crystal & system & functional & remark & result \\
\hline
bare tungsten(110) & reaction HfCp(NMe2)3 → C11H22HfN3* + H* (by C-H scission; HfCp(NMe2)3 = (cyclopentadienyl)tris(dimethylamido)hafnium) at a full inhibitor layer of hexafluoroacetylacetone (enol) (bound by Hhfac → C5HO2F6* + ½ H2; 2.0 per nm²), 1.48 nm² supercell & rev-vdW-DF2//r2SCAN+rVV10 & not checked against measurements & ΔE$_{TS}$ (vs. separated reactants) -0.27 eV; activation barrier from the adsorbed state 0.55 eV; shift of the transition-state energy by the inhibitor, inhibited less uninhibited surface, each at its best site 2.40 eV \\
AlN(0001), with NH2 on three in four of the top Al atoms and NH3 on the rest, carrying the product of N-H* + RuO4 → N-RuO3(OH)* & reaction RuO3(OH)* + H2 → (RuO3(OH)·H2)* (with its H-H bond parted), 1.00 nm² supercell & optB88-vdW//r2SCAN+rVV10 & not checked against measurements; a higher saddle may lie on the way; the polar slab has an unscreened field; the reference surface relaxed to a lower form; the surface rearranged as it relaxed & ΔE$_{TS}$ (vs. separated reactants) 0.53 eV; largest barrier from a minimum on the path itself 0.55 eV \\
bare ruthenium(0001) & reaction [C5H9O2]* + HfCp(NMe2)3 → NMe2* + [C5H9O2]Hf(C5H5)(NMe2)2* (HfCp(NMe2)3 = (cyclopentadienyl)tris(dimethylamido)hafnium) at a full inhibitor layer of pivalic acid (bound by tBuCOOH → C5H9O2* + ½ H2; 3.8 per nm²), less one molecule per cell,, 1.57 nm² supercell & optB88-vdW//r2SCAN+rVV10 & not checked against measurements; from a constrained structure, not a true saddle & ΔE$_{TS}$ (vs. separated reactants) 1.88 eV; activation barrier from the adsorbed state 2.84 eV \\
amorphous Si3N4 with 4.3 NH2 and 4.3 NH per nm² & reaction Ru(chd)(CO)3 → Ru(chd)(CO)2* + CO (Ru(chd)(CO)3 = tricarbonyl(1,3-cyclohexadiene)ruthenium) at a full inhibitor layer of acetic acid (bound by AcOH + NH2* → C2H3O2* + NH3; 4.3 per nm²), less one molecule per cell,, 1.16 nm² cell & r2SCAN+rVV10 & not checked against measurements; an unconfirmed saddle; its edge-sharing tetrahedra may be unusually reactive; one patch of a glass that a learned potential made; the slab has a lower form & ΔE$_{TS}$ (vs. separated reactants) 0.88 eV; activation barrier from the adsorbed state 1.68 eV; shift of the transition-state energy by the inhibitor, inhibited less uninhibited surface, each at its best site 0.05 eV \\
Si(111), with one H on each top Si atom & etch step (*Si)3SiH + I(g) → (*Si)3Si• + HI(g) (I• taking H), 1.15 nm² cell & HSE06-D3(BJ)//r2SCAN+rVV10 with a CCSD(T) cluster correction & this method missed its lab check on barriers; semilocal DFT tends to lower or remove radicals' barriers; the saddle may be that of another motion; without the halogen atom's spin-orbit coupling & transition state energy E$_{TS}$ referenced to the free reactants -0.03 eV \\
methylated amorphous SiO2 (a model of SiOCH), with 2.8 Si-CH3 and 1.4 OH per nm² & reaction O-H* + HfCl4 → O-HfCl3* + HCl at a full inhibitor layer of bis(dimethylamino)dimethylsilane (bound by SiMe2(NMe2)2 + H* → SiC4H12N* + C2H7N; 0.7 per nm²), 1.45 nm² cell & r2SCAN+rVV10 & not checked against measurements; one patch of a glass that a learned potential made; the slab may have a lower form & ΔE$_{TS}$ (vs. separated reactants) 0.21 eV; activation barrier from the adsorbed state 0.69 eV; shift of the transition-state energy by the inhibitor, inhibited less uninhibited surface, each at its best site 0.50 eV; ΔE, separated reactants → adsorbed products -0.04 eV; ΔE, separated reactants → separated products 0.32 eV \\
amorphous Ta$_2$O$_5$ with 4.7×10¹⁴ OH/cm² & reaction O-H* + Ru(tmm)(CO)3 → O-Ru(CO)3(tmm·H)* (Ru(tmm)(CO)3 = tricarbonyl(trimethylenemethane)ruthenium) at a full inhibitor layer of acetic acid (bound by AcOH + OH* → C2H3O2* + H2O; 3.9 per nm²), less one molecule per cell,, 1.27 nm² supercell & optB88-vdW//r2SCAN+rVV10 & not checked against measurements; one patch of a glass that a learned potential made; the slab has a lower form & ΔE$_{TS}$ (vs. separated reactants) -0.27 eV; activation barrier from the adsorbed state 1.12 eV; shift of the transition-state energy by the inhibitor, inhibited less uninhibited surface, each at its best site -0.33 eV; ΔE, separated reactants → adsorbed products -1.03 eV \\
phosphosilicate glass with one P to eight Si (modelled as Si32P4O74) & reaction P=O + H2O → P(OH)-OH of one molecule with one P=O bond, at one 1.46 Å bond picked as typical, with the attacked P bonded to 4 O, and the double bond's O to 1 P & PBE0-D3(BJ) on r2SCAN+rVV10 geometries & barely checked against measurements; the glass is a bond-switching model; probably about 0.2 eV too low, to judge by coupled cluster on molecules & E(TS) − E(free molecule) − E(empty glass) 1.16 eV; E$_a$ (from the molecule's lowest state next to the bond) 1.67 eV \\
bare molybdenum(110) & reaction MoCl5 → MoCl4* + Cl* at a full inhibitor layer of CF3COOH (bound by CF3COOH → C2OF3* + O* + ½ H2; 3.9 per nm²), 1.54 nm² supercell & rev-vdW-DF2//r2SCAN+rVV10 & not checked against measurements; from a constrained structure, not a true saddle; the inhibitors move aside, over an unknown barrier & ΔE$_{TS}$ (vs. separated reactants) -0.31 eV \\
amorphous HfO$_2$ with 6.7×10¹⁴ OH/cm² & reaction [C6H5N]H* + HfCp(NMe2)3 → [C6H5N]Hf(C5H5)(NMe2)2* + HNMe2 (HfCp(NMe2)3 = (cyclopentadienyl)tris(dimethylamido)hafnium) at a full inhibitor layer of aniline (bound by aniline + OH* → C6H6N* + H2O; 4.2 per nm²), less one molecule per cell,, 1.19 nm² supercell & optB88-vdW//r2SCAN+rVV10 & not checked against measurements; an unconfirmed saddle; one patch of a glass that a learned potential made & ΔE$_{TS}$ (vs. separated reactants) 0.63 eV; activation barrier from the adsorbed state 1.70 eV \\
bare platinum(111) & reaction Mo(C6H6)2 → C12H11Mo* + H* (by C-H scission), 1.07 nm² supercell & RPBE//r2SCAN+rVV10 & r2SCAN+rVV10 missed its lab check on barriers; crowded by its periodic images; its electronic state is in doubt & ΔE$_{TS}$ (vs. separated reactants) 1.39 eV \\
amorphous Al$_2$O$_3$ with 7.2×10¹⁴ OH/cm² & reaction MoCl5 → MoCl4* + Cl* at a full inhibitor layer of hexanethiol (bound by HexSH + OH* → C6H13S* + H2O; 4.5 per nm²), 1.11 nm² supercell & r2SCAN+rVV10 & not checked against measurements; a higher saddle may lie on the way; a surface atom is drawn up, over an unknown barrier; an unconfirmed saddle; one patch of a glass that a learned potential made; the slab has a lower form & ΔE$_{TS}$ (vs. separated reactants) 1.00 eV; activation barrier from the adsorbed state 1.54 eV; shift of the transition-state energy by the inhibitor, inhibited less uninhibited surface, each at its best site 2.76 eV \\